DFT results

[PET-OMAD-S (machine-learned potential)] Al5N6Sc (P3m1), +3% biaxial strain in the (0001) plane: V/N = 11.4 Å^3/atom
[DFT-LDA] AlV5 (P4/mmm) (remark: doubtful: it includes the strain energy of another functional's geometry): enthalpy of formation = -0.08 eV per atom
[DFT (r2SCAN)] NRe2 (P6_3/mmc): enthalpy of formation = -0.05 eV per atom; vs expt.: NRe2 (phase not stated): formation enthalpy 4.1 kJ/mol (298 K)
[r2SCAN+rVV10] FeHfInIr (F-43m): V/N = 15.8 Å^3/atom
[rVV10] Hf3S2Se3Te (Cm), on the lattice of Mo3S2Se3Te: N(E) within ~0.2 eV of E_F = 0.555 states/eV per atom
[MS2] CsRhS2 (R-3m) (remark: doubtful: it includes the strain energy of another functional's geometry): enthalpy of formation = -0.81 eV per atom
[hybrid DFT (HSE06)] Ag4Mg3Zr (P4/mmm): elastic constant C33 = 89.66 GPa, elastic constant C44 = 47.96 GPa, ν_VRH = 0.328, isotropic aggregate V_P = 4.147 km s⁻¹, transverse wave speed c_T in a polycrystalline solid = 2.100 km s⁻¹, Debye temperature derived from elastic moduli = 262.6 K
[DFT (PBEsol)] CHf2InNb (P4/mmm): incompressibility = 166 GPa
[DFT (PBEsol)] In3Mo2Sb (Fmm2): lowest optical-branch frequency at the BZ center (negative for an imaginary mode) = 91.89 1/cm
[DFT (r2SCAN)] Cs2I5In2K (C2/m): incompressibility = 11 GPa
[rMS-RPBEl] CoIrNbRu (Pmmm), -0.8% biaxial strain in the (001) plane: V/N = 13.6 Å^3/atom
[DFT (r2SCAN)] AlSc2Zn (Cmmm): N(E) within ~0.4 eV of E_F = 0.571 states/eV per atom
[LDA+U] CuI2Rb3 (Immm), +0.5% biaxial strain in the (001) plane (remark: without LO-TO splitting): ω_max(Γ) = 93 1/cm
[OFR2] Cu2InLaO4 (P-3m1), -3% biaxial strain in the (0001) plane: calculated band gap = 0.59 eV
[DFT-LDA] In3ScO6 (R-3), on the lattice of Y3ScO6: calculated direct band gap = 1.770 eV
[HSE06+D3] AsFO (P-1), at 4 GPa: calculated band gap = 5.03 eV
[DFT (PBEsol)] CuIrS2 (R-3m): shear modulus (VRH average) = 31.72 GPa, aggregate Young's modulus Y (VRH) = 87.89 GPa, elastic constant C11 = 174.7 GPa, elastic constant C12 = 73.95 GPa, elastic constant C13 = 100.5 GPa
[optPBE-vdW] stannite-type Ag2GeS4Zn: directional harmonic mean hole mass ⟨1/m_h*⟩⁻¹ = 0.266 m_e
[rVV10] Cd2Se3Zn (Cc) (remark: doubtful: it includes the strain energy of another functional's geometry): enthalpy of formation = -0.59 eV per atom
[TPSS] BaAl2TiO6 (R-3): calculated band gap = 3.42 eV
[WC] cubic scandium(III) nitride, +4.5% uniaxial strain along [111]: lowest optical-branch frequency at the BZ center (negative for an imaginary mode) = 275.3 1/cm
[DFT-LDA] seleninyl difluoride (SeOF2) (P1), at 3 GPa (remark: without LO-TO splitting): ω_max(Γ) = 829 1/cm
[hybrid DFT (HSE06)] wurtzite indium monophosphide (P6_3mc), -2.4% uniaxial strain along [11-20], other dimensions held: lowest optical-branch frequency at the BZ center (negative for an imaginary mode) = 53.65 1/cm
[DFT (PBEsol)] BePbSn2Te4 (P2/m) (remark: without LO-TO splitting): ω_max(Γ) = 176 1/cm
[PBEsol+D3] AuH5Na2 (I4mm): elastic constant C13 = 15.83 GPa, elastic constant C33 = 37.48 GPa, elastic constant C44 = 14.78 GPa, ν_VRH = 0.254, isotropic aggregate V_P = 3.040 km s⁻¹, transverse wave speed c_T in a polycrystalline solid = 1.746 km s⁻¹
[DFT (PBEsol)] Ba2MgS4Sr (Cmmm): Debye temperature derived from elastic moduli = 282.5 K
[PET-OMat-S (machine-learned potential)] CdMgSb4Sn2 (I-4): enthalpy of formation = -0.07 eV per atom
[hybrid DFT (HSE06)] GaN (Cmc21): calculated band gap = 3.19 eV; vs expt.: GaN (P63mc): band gap 3.4 eV (bulk)
[r2SCAN+rVV10] Ir3Mn (P2/m): N(E) within ~0.4 eV of E_F = 0.872 states/eV per atom, highest spin moment of any atom = 3.696 μ_B
[DFT (PBEsol)] Hg3Al3S3I2Br (P31m): V/N = 28.0 Å^3/atom
[DFT (PBEsol)] Al2Cs2P2S (C2/m), +2% biaxial strain in the (001) plane, other dimensions held: lowest optical-branch frequency at the BZ center (negative for an imaginary mode) = 50.04 1/cm
[DFT (PBEsol)] Se2SnTa (P-6m2): incompressibility = 71 GPa